monoclinic ZrO2 (P21/c), vanadium (V, which isn't a vacancy) on Zr's site, charge 0, spin 1/2, about C1 symmetry, nucleus: O with 3 Zr at 2.14 to 2.34 Å and 1 V at 2.23 Å, 2.23 Å from the atom with the most spin
functional: HSE06 hybrid DFT
¹⁷O A<sub>iso</sub>: 2.72 MHz
anisotropic part b of the ¹⁷O hyperfine interaction (A∥ = a<sub>iso</sub> + 2b): -1.87 MHz
quadrupolar coupling constant χ of oxygen-17: -1.62 MHz
quadrupolar asymmetry parameter η<sub>Q</sub>: 0.31
site spin magnetisation (Voronoi-cell integration): 0.004 electrons
atomic p spin population ρ<sub>p</sub> (PAW sphere): -0.003 electrons

monoclinic hafnium oxide (P2<sub>1</sub>/c, #14), point defect Ag<sub>Hf</sub>, charge 0, spin 1/2, about C1 symmetry, nucleus: O with 2 Hf at 2.07 to 2.10 Å and 1 O at 2.36 Å, with the most spin
functional: HSE06 hybrid DFT
¹⁷O A<sub>iso</sub>: -45.3 MHz
anisotropic part b of the ¹⁷O hyperfine interaction (A∥ = a<sub>iso</sub> + 2b): -118 MHz
quadrupolar coupling constant χ of oxygen-17: -13.2 MHz
quadrupolar asymmetry parameter η<sub>Q</sub>: 0.29
site spin magnetisation (Voronoi-cell integration): 0.779 electrons
N<sub>s</sub>↑ − N<sub>s</sub>↓ in the atom's PAW sphere: 0.011 electrons

θ-alumina, nearest-neighbor H<sub>i</sub>–V<sub>O</sub> pair, charge 0, spin 1/2, on the O site with 3 Al at a mean 1.79 Å, about Cs symmetry, nucleus: O with 3 Al at 1.76 to 1.87 Å, 3.07 Å from the atom with the most spin
functional: r²SCAN on HSE06 geometries
remark: this charge is never the stable one; in a test radical the isotropic part was over 25% off the all-electron value
¹⁷O A<sub>iso</sub>: -16.2 MHz
anisotropic part b of the ¹⁷O hyperfine interaction (A∥ = a<sub>iso</sub> + 2b): -2.54 MHz

β-silicon nitride, nearest-neighbor O<sub>i</sub>–Mg<sub>Si</sub> pair, charge -1, spin 1/2, about Cs symmetry, nucleus: O with 1 N at 1.34 Å and 1 Mg at 2.25 Å, part of the defect and with the most spin
functional: PBEsol on HSE06 geometries
¹⁷O A<sub>iso</sub>: -17.7 MHz
anisotropic part b of the ¹⁷O hyperfine interaction (A∥ = a<sub>iso</sub> + 2b): -81.8 MHz
quadrupolar coupling constant χ of oxygen-17: 14.7 MHz
site spin magnetisation (Voronoi-cell integration): 0.486 electrons

cubic Y2O3 (Ia-3), Ge on Y's site next to Si on Y's site, charge +1, spin 1/2, on the Y site with 6 O at a mean 2.28 Å and the Y site with 6 O at a mean 2.28 Å, about C1 symmetry, nucleus: O with 1 Ge at 1.82 Å and 2 Y at 2.24 to 2.30 Å, 1.82 Å from the atom with the most spin
functional: HSE06 hybrid DFT
remark: this charge is never the stable one
¹⁷O A<sub>iso</sub>: -45.9 MHz
anisotropic part b of the ¹⁷O hyperfine interaction (A∥ = a<sub>iso</sub> + 2b): -15.3 MHz
quadrupolar coupling constant χ of oxygen-17: -5.55 MHz
quadrupolar asymmetry parameter η<sub>Q</sub>: 0.40
site spin magnetisation (Voronoi-cell integration): 0.092 electrons
N<sub>s</sub>↑ − N<sub>s</sub>↓ in the atom's PAW sphere: 0.006 electrons

beta-gallium oxide (C2/m, #12), nearest-neighbor Zr<sub>Ga</sub>–Ca<sub>Ga</sub> pair, charge +1, spin 1/2, on the Ga site with 6 O at a mean 2.00 Å and the Ga site with 6 O at a mean 2.00 Å, about C1 symmetry, nucleus: O with 3 Ga at 1.84 to 1.97 Å, 2.77 Å from the atom with the most spin
functional: PBEsol on HSE06 geometries
¹⁷O A<sub>iso</sub>: -11.8 MHz
anisotropic part b of the ¹⁷O hyperfine interaction (A∥ = a<sub>iso</sub> + 2b): -18.7 MHz
quadrupolar coupling constant χ of oxygen-17: 3.14 MHz
site spin magnetisation (Voronoi-cell integration): 0.120 electrons

HfZrO4 (Pc), Ga on Hf's site next to Ti on Hf's site, polar orthorhombic phase, Hf and Zr in alternate (001) planes, charge 0, spin 1/2, about C1 symmetry, nucleus: O with 1 Ti at 1.85 Å and 1 Zr at 2.18 Å, with the most spin
functional: PBEsol on HSE06 geometries
remark: a lower, rearranged state exists
¹⁷O A<sub>iso</sub>: -29.2 MHz
anisotropic part b of the ¹⁷O hyperfine interaction (A∥ = a<sub>iso</sub> + 2b): -67.5 MHz
quadrupolar coupling constant χ of oxygen-17: -6.52 MHz
site spin magnetisation (Voronoi-cell integration): 0.444 electrons

α-quartz silica (P3<sub>2</sub>21, #154), nearest-neighbor Zr<sub>Si</sub>–C<sub>O</sub> pair, charge +1, spin 1/2, about C1 symmetry, nucleus: O with 1 Si at 1.61 Å and 1 Zr at 1.93 Å, 2.8 Å from the atom with the most spin
functional: PBEsol on HSE06 geometries
remark: a lower, rearranged state exists
¹⁷O A<sub>iso</sub>: -6.18 MHz
anisotropic part b of the ¹⁷O hyperfine interaction (A∥ = a<sub>iso</sub> + 2b): -5.88 MHz
quadrupolar coupling constant χ of oxygen-17: -2.67 MHz
site spin magnetisation (Voronoi-cell integration): 0.043 electrons

rocksalt magnesium oxide, nearest-neighbor V<sub>Mg</sub>–Sc<sub>Mg</sub> pair, charge +2, spin 3/2, about C2v symmetry, nucleus: O with 5 Mg at 2.13 to 2.23 Å, with the most spin, mean of 2 alike
functional: HSE06 hybrid DFT
¹⁷O A<sub>iso</sub>: -15.0 MHz
anisotropic part b of the ¹⁷O hyperfine interaction (A∥ = a<sub>iso</sub> + 2b): -37.2 MHz
quadrupolar coupling constant χ of oxygen-17: -14.0 MHz
quadrupolar asymmetry parameter η<sub>Q</sub>: 0.01
site spin magnetisation (Voronoi-cell integration): 0.753 electrons
N<sub>s</sub>↑ − N<sub>s</sub>↓ in the atom's PAW sphere: 0.011 electrons

rutile GeO2 (P42/mnm), As on Ge's site next to a vacancy of Ge, charge -2, spin 1/2, about C1 symmetry, nucleus: O with 2 Ge at 1.77 Å, 2.78 Å from the atom with the most spin
functional: DD-PBE0 on HSE06 geometries
¹⁷O A<sub>iso</sub>: -5.69 MHz
anisotropic part b of the ¹⁷O hyperfine interaction (A∥ = a<sub>iso</sub> + 2b): -2.69 MHz
site spin magnetisation (Voronoi-cell integration): 0.014 electrons

HfSiO4 (I41/amd), B on Si's site next to B on Si's site, charge -1, spin 1/2, about C1 symmetry, nucleus: O with 1 B at 1.44 Å and 2 Hf at 2.13 to 2.21 Å, 2.48 Å from the atom with the most spin
functional: PBEsol on HSE06 geometries
remark: this charge is never the stable one
¹⁷O A<sub>iso</sub>: -3.74 MHz
anisotropic part b of the ¹⁷O hyperfine interaction (A∥ = a<sub>iso</sub> + 2b): -16.4 MHz
quadrupolar coupling constant χ of oxygen-17: -2.65 MHz
site spin magnetisation (Voronoi-cell integration): 0.105 electrons

wurtzite zinc oxide, nearest-neighbor Mg<sub>Zn</sub>–Ag<sub>Zn</sub> pair, charge 0, spin 1/2, about C1 symmetry, nucleus: O with 3 Zn at 1.95 to 1.96 Å and 1 Ag at 2.23 Å, 2.23 Å from the atom with the most spin
functional: DD-PBE0 on HSE06 geometries
¹⁷O A<sub>iso</sub>: -29.0 MHz
anisotropic part b of the ¹⁷O hyperfine interaction (A∥ = a<sub>iso</sub> + 2b): -22.0 MHz
quadrupolar coupling constant χ of oxygen-17: -1.78 MHz
site spin magnetisation (Voronoi-cell integration): 0.129 electrons